Computed values

- TiRu3Al2 [P4/mmm], (101) surface, 11.4 Å film: SevenNet-l3i5 (machine-learned potential) γ<sub>surf</sub> 2.47 J m⁻²